Computed values

* (111) facet of SrF2, ligand transfer F* + Sn(acac)2 → acac* + SnF(acac), which hands acac to a top Sr atom (originally bonded to 7 F), 1.29 nm² cell: r2SCAN+rVV10 (remark: not checked against measurements) initial-state adsorption energy E_ads (negative values indicate binding) -1.25 eV, overall reaction energy, separated reactants to separated products 0.18 eV
* hydroxylated w-ZnO(10-10) (3.0 terminal OH, 3.0 bridging OH and 3.0 H2O per nm²), reaction O-H* + Ti(OiPr)4 → O-Ti(OiPr)3* + iPrOH (first ligand exchange), 1.34 nm² cell: RPBE//r2SCAN+rVV10 (remark: not checked against measurements) binding energy before reaction (negative if bound) 1.33 eV, reaction energy ΔE, separated reactants → separated products 1.10 eV, ΔE_rxn from the separated reactants to the separated products, at the most favourable site found 0.42 eV, pre-desorption reaction energy, from separated reactants to adsorbed products 1.57 eV, E_des of the gaseous product -0.48 eV
* α-cristobalite SiO2(101) with 4.9 single silanols per nm², reaction O-Fe(iPr-amd)* + NH3 → O-Fe(NH2)* + HiPr-amd (co-reactant's ligand exchange; following O-H* + Fe(iPr-amd)2 → O-Fe(iPr-amd)* + HiPr-amd; the grafted Fe is bonded to one O and one OH of the surface; iPr-amd = N,N'-diisopropylacetamidinato), 1.63 nm² cell: ωB97M-V//r2SCAN+rVV10 (remark: not checked against measurements) binding energy before reaction (negative if bound) -0.93 eV, reaction energy ΔE, separated reactants → separated products 1.19 eV, ΔE_rxn from the separated reactants to the separated products, at the most favourable site found 0.86 eV, pre-desorption reaction energy, from separated reactants to adsorbed products -0.29 eV, E_des of the gaseous product 1.48 eV
* H-terminated Si(100)-(2×1) with one H per dimer atom, reaction Si-H* + Si(OEt)4 → Si-OEt* + SiH(OEt)3 (ligand's swap with surface hydrogen), 1.18 nm² cell: RPBE//r2SCAN+rVV10 (remark: not checked against measurements) initial-state adsorption energy ΔE_ads (negative if energetically favourable) 0.36 eV, overall reaction energy ΔE (isolated reactants → isolated products) 0.30 eV, energy of the separated products relative to the separated reactants for the best site identified 0.32 eV, pre-desorption reaction energy E_rxn (vs. separated reactants) 0.68 eV, desorption energy E_des of the gaseous product -0.39 eV
* bare Nb(110), reaction ZnEt2 → ZnEt* + Et* (dissociative adsorption), 1.23 nm² cell: RPBE//r2SCAN+rVV10 (remark: not checked against measurements) binding energy before reaction (negative if bound) -0.38 eV, product energy referenced to the separated reactants -1.28 eV, reaction energy relative to the separated reactants, product at the best site found -1.33 eV
* hydroxylated monoclinic ZrO2(001), with 7.5 bridging OH per nm², reaction O-Hf(C5H5)(NMe2)2* + H2O → O-Hf(C5H5)(NMe2)(OH)* + HNMe2 (co-reactant's ligand exchange; following O-H* + HfCp(NMe2)3 → O-Hf(C5H5)(NMe2)2* + HNMe2; the grafted Hf is bonded to two O and one OH of the surface), 1.07 nm² cell: RPBE//r2SCAN+rVV10 (remark: not checked against measurements) binding energy before reaction (negative if bound) -0.21 eV, reaction energy ΔE, separated reactants → separated products -1.20 eV, ΔE_rxn from the separated reactants to the separated products, at the most favourable site found -2.03 eV, pre-desorption reaction energy, from separated reactants to adsorbed products 0.07 eV, E_des of the gaseous product -1.26 eV
* 4H-SiC(000-1), otherwise H-terminated, reaction BH3(g) → BH2* + H* (dissociative adsorption) at two neighbouring top atoms (bare C and bare C), 0.98 nm² cell: r2SCAN+rVV10 (remark: not checked against measurements; its electronic state is in doubt) binding energy before reaction (negative if bound) -1.38 eV
* Ge(111)-H surface, reaction GeH4(g) + H* → GeH3* + H2(g) (exchange with a surface group; the molecule's Ge atom gives one of its own H atoms to the leaving group, and takes the surface's) at a surface Ge atom, 1.25 nm² cell: RPBE//r2SCAN+rVV10 (remark: not checked against measurements) binding energy before reaction (negative if bound) 0.08 eV, reaction energy ΔE, separated reactants → separated products -0.20 eV, pre-desorption reaction energy, from separated reactants to adsorbed products -0.19 eV, E_des of the gaseous product -0.01 eV
* clean TiN(100), reaction CoCp2 → Co(C5H5)* + C5H5* (dissociative adsorption), 1.16 nm² cell: RPBE//r2SCAN+rVV10 (remark: not checked against measurements; its electronic state is in doubt) binding energy before reaction (negative if bound) 0.28 eV, product energy referenced to the separated reactants 0.10 eV
* monolayer MoS2, etch step O3(g) → O (on 1 S) + O2 (near the surface, with no covalent bond to it) (O3 breaking its O-O bond), 1.40 nm² cell: RPBE//r2SCAN+rVV10 (remark: not checked against measurements) initial-state adsorption energy E_ads (negative values indicate binding) 0.10 eV
* clean GaAs(111)A-2×2, reaction PH2C(CH3)3(g) → PHC(CH3)3* + H* (dissociative adsorption; PHC(CH3)3 goes to the Ga atom and H to the As atom) at two bonded surface atoms (bare Ga and bare As), 1.66 nm² cell: r2SCAN+rVV10 (remark: not checked against measurements) binding energy before reaction (negative if bound) -0.94 eV, product energy referenced to the separated reactants -0.42 eV
* clean (110) surface of GaAs, reaction Ga(CH3)3(g) → Ga(CH3)2* + CH3* (dissociative adsorption; Ga(CH3)2 goes to the As atom and CH3 to the In atom) at two bonded surface atoms (bare In and bare As), 1.35 nm² cell: r2SCAN+rVV10 (remark: not checked against measurements; the adsorbed state is at another site) binding energy before reaction (negative if bound) -0.97 eV
* (110) facet of ZnF2, ligand transfer F* + BBr3 → Br* + BFBr2, which hands Br to a top Zn atom (originally bonded to 5 F), 1.65 nm² cell: rev-vdW-DF2//r2SCAN+rVV10 (remark: not checked against measurements) initial-state adsorption energy E_ads (negative values indicate binding) -1.29 eV, energy of the adsorbed product state with respect to the separated reactants -1.08 eV, overall reaction energy for the lowest-energy surface structure found, separated reactants to separated products -1.08 eV
* clean (110) surface of InP, reaction Mg(C5H5)2(g) → MgC5H5* + C5H5* (dissociative adsorption; MgC5H5 goes to the In atom and C5H5 to the P atom) at two top atoms that face each other across a trough (bare In and bare P), 1.47 nm² cell: ωB97M-V//r2SCAN+rVV10 (remark: not checked against measurements) binding energy before reaction (negative if bound) -1.16 eV, product energy referenced to the separated reactants 0.32 eV
* otherwise clean GaSb(110), reaction PH3(g) + Cl* → PH2* + HCl(g) (exchange with a surface group; the molecule's H atom bonds to the surface group's Cl atom, and the rest of the molecule stays on the surface) at a surface Ga atom, a neighbouring Sb bears H, 1.58 nm² cell: rev-vdW-DF2//r2SCAN+rVV10 (remark: not checked against measurements) binding energy before reaction (negative if bound) -0.79 eV, reaction energy ΔE, separated reactants → separated products 0.71 eV, pre-desorption reaction energy, from separated reactants to adsorbed products 0.24 eV, E_des of the gaseous product 0.47 eV
* hydroxylated β-Ga2O3(010), with 5.8 terminal OH and 5.8 bridging OH per nm², reaction O-GaCl2* + H2O → O-GaCl(OH)* + HCl (co-reactant's ligand exchange; following O-H* + GaCl3 → O-GaCl2* + HCl; the grafted Ga is bonded to one O and two OH of the surface), 1.37 nm² cell: RPBE//r2SCAN+rVV10 (remark: not checked against measurements) binding energy before reaction (negative if bound) -0.19 eV, reaction energy ΔE, separated reactants → separated products 0.21 eV, pre-desorption reaction energy, from separated reactants to adsorbed products 0.07 eV, E_des of the gaseous product 0.14 eV
* a-InGaZnO4 at a surface coverage of 6.9 OH/nm², reaction O-H* + GaCl3 → O-GaCl2* + HCl (first ligand exchange), 1.16 nm² cell: r2SCAN+rVV10 (remark: not checked against measurements; includes a rearrangement of the surface; one patch of a glass that a learned potential made) initial-state adsorption energy ΔE_ads (negative if energetically favourable) -2.32 eV
* bare InAs(111)B-(2×2), reaction PH3(g) → PH2* + H* (dissociative adsorption) at two atoms of one trimer (bare As and bare As), 1.92 nm² cell: rev-vdW-DF2//r2SCAN+rVV10 (remark: not checked against measurements) binding energy before reaction (negative if bound) -0.29 eV
* 3/4-ML F-covered GaN(0001) (ML = one F per top Ga), ligand transfer F* + Hacac → acac* + HF, which hands acac to a top Ga atom (originally bonded to 3 N and 3 F), 1.40 nm² cell: HSE06-D3(BJ)//r2SCAN+rVV10 (remark: not checked against measurements; the polar slab has an unscreened field) initial-state adsorption energy E_ads (negative values indicate binding) -3.08 eV
* pristine amorphous Al2O3, etch step *AlF + HF(g) → *AlF-F + H (on 1 O) (HF splitting its H-F bond; once the site has reacted with 1 HF), at a site with one Al that starts bonded to F at 1.66, O at 1.71, O at 1.79 and O at 1.83 Å, 1.11 nm² cell: r2SCAN+rVV10 (remark: not checked against measurements; one patch of a glass that a learned potential made) binding energy of the reactant to the surface (negative if bound) -1.01 eV, relative energy of the product (separated reactants = 0) -1.21 eV
* diamond (111) face with all other surface sites capped by H atoms, reaction H(g) + SiH3* → SiH2* + H2(g) (abstraction by a radical) at a surface C atom, a neighbouring C bears H, 0.88 nm² cell: HSE06-D3(BJ)//r2SCAN+rVV10 (remark: not checked against measurements) binding energy before reaction (negative if bound) 0.01 eV, reaction energy ΔE, separated reactants → separated products -0.70 eV, pre-desorption reaction energy, from separated reactants to adsorbed products -0.76 eV, E_des of the gaseous product 0.06 eV
* clean AlN(10-10), reaction TiCl4 → TiCl3* + Cl* (dissociative adsorption), 0.93 nm² cell: RPBE//r2SCAN+rVV10 (remark: not checked against measurements; other bonds change too; that state lies past the path's highest saddle) binding energy before reaction (negative if bound) -2.30 eV
* β-Si3N4(0001) with 6.0 F and 6.0 NH per nm², ligand transfer F* + SiCl2(CH3)2 → Cl* + SiFCl(CH3)2, which hands Cl to a top Si atom (originally bonded to 3 N and 1 F), 1.50 nm² cell: RPBE//r2SCAN+rVV10 (remark: not checked against measurements) initial-state adsorption energy E_ads (negative values indicate binding) 0.24 eV, overall reaction energy, separated reactants to separated products 0.29 eV, energy of the adsorbed product state with respect to the separated reactants 0.60 eV, desorption energy (E_des) of the gas-phase product -0.31 eV
* fluorinated bixbyite In2O3(111), with 3.4 F per nm², ligand transfer F* + SiBr4 → Br* + SiFBr3, which hands Br to a top In atom (originally bonded to 3 O and 3 F), 1.78 nm² cell: rev-vdW-DF2//r2SCAN+rVV10 (remark: not checked against measurements; the reagent may bind far more strongly at the surface's O) initial-state adsorption energy E_ads (negative values indicate binding) -0.70 eV
* otherwise H-terminated Ge(001)-(2×1), reaction SiH3CH3(g) → SiH3* + CH3* (dissociative adsorption; SiH3 goes to the Sn atom and CH3 to the Ge atom) at the two atoms of one dimer (bare Ge and bare Sn), 2.56 nm² cell: r2SCAN+rVV10 (remark: not checked against measurements) binding energy before reaction (negative if bound) -0.51 eV, reaction energy relative to the separated reactants, product at the best site found -1.28 eV
* bare rutile TiO2(110), ligand transfer O* + SiF4 → O-SiF3* + F*, which hands F to a top Ti atom (originally bonded to 5 O), 1.15 nm² cell: r2SCAN+rVV10 (remark: not checked against measurements; sensitive to the slab's thickness) initial-state adsorption energy E_ads (negative values indicate binding) -0.71 eV, energy of reaction, separated reactants to product -1.62 eV
* clean (10-10) surface of InN, reaction PH3(g) → PH2* + H* (dissociative adsorption; PH2 goes to the N atom and H to the In atom) at two bonded surface atoms (bare In and bare N), 1.61 nm² cell: RPBE//r2SCAN+rVV10 (remark: not checked against measurements) binding energy before reaction (negative if bound) -0.61 eV, product energy referenced to the separated reactants -1.41 eV
* (0001) facet of LaF3, ligand transfer F* + AlCl2(CH3) → Cl* + AlFCl(CH3), which hands Cl to a top La atom (originally bonded to 9 F), 1.33 nm² cell: ωB97M-V//r2SCAN+rVV10 (remark: not checked against measurements) initial-state adsorption energy E_ads (negative values indicate binding) -2.22 eV
* bare Pd(111), reaction MoCl5 → MoCl4* + Cl* (dissociative adsorption), 1.05 nm² cell: r2SCAN+rVV10 (remark: not checked against measurements; r2SCAN+rVV10's magnetism here may be an artefact) binding energy before reaction (negative if bound) -3.91 eV, product energy referenced to the separated reactants -3.97 eV, reaction energy relative to the separated reactants, product at the best site found -4.14 eV
* ScF3(100) at its fivefold site, ligand transfer F* + SOCl2 → Cl* + SOFCl, which hands Cl to a top Sc atom (originally bonded to 5 F), 1.62 nm² cell: RPBE//r2SCAN+rVV10 (remark: not checked against measurements) initial-state adsorption energy E_ads (negative values indicate binding) -0.34 eV, overall reaction energy, separated reactants to separated products 0.34 eV, energy of the adsorbed product state with respect to the separated reactants 0.72 eV, desorption energy (E_des) of the gas-phase product -0.38 eV
* Si0.5Ge0.5(100)-(2×1) with one Cl per dimer atom, etch step (*Ge)(*Si)GeCl2 + Cl(g) → (*Si)GeCl3 + *Ge• (Cl• breaking the Ge-Ge back bond; once the site has reacted with 1 Cl2), at a site where one Ge atom starts bonded to Cl at 2.18, Cl at 2.27, Si at 2.44, Ge at 2.53 Å, 1.22 nm² cell: HSE06-D3(BJ)//r2SCAN+rVV10 with a CCSD(T) cluster correction (remark: not checked against measurements; includes the strain of a crowded layer; one random arrangement of the alloy; without the halogen atom's spin-orbit coupling) initial-state adsorption energy E_ads (negative values indicate binding) -0.13 eV, energy of reaction, separated reactants to product -1.89 eV
* F-covered monoclinic HfO2(-111), 18.3 F atoms/nm², ligand transfer F* + SiBr4 → Br* + SiFBr3, which hands Br to a top Hf atom (originally bonded to 5 F and 3 O), 1.31 nm² cell: r2SCAN+rVV10 (remark: not checked against measurements; the starting site has a lower form; the surface is metastable, as it has a lower form) initial-state adsorption energy E_ads (negative values indicate binding) -0.51 eV, energy of the adsorbed product state with respect to the separated reactants 0.12 eV, overall reaction energy for the lowest-energy surface structure found, separated reactants to separated products -0.08 eV